According to phonons alone in r²SCAN, at 300 K, Y4InS3 (Pm-3m) has an electronic mean free path ℓ at T = 300 K calculated with r²SCAN of 14.7 nm.
According to r²SCANh, rhombohedral CaTl2Te2 (R-3m) has a magnetic moment per atom of 0.00 Bohr magnetons per atom.
According to r²SCAN+DMFT at 600 K, tetragonal Sn3Mn8Ca4Na4Sb5 (P4mm) (double counting: following, bands: r2scan, kelvin: 600) (remark: with mostly assumed scattering) has a DMFT power factor in the paramagnetic state at 600 K of 2.4 μW/(cm K²) and a κ_el (DMFT, PM phase, T = 600 K) of 2.7 W/mK.
At the strained cells' levels (r²SCAN, without spin-orbit coupling) level, monoclinic Cd2Mg2Te3Se (C2) shows a conduction-band deformation potential of 3.6 eV.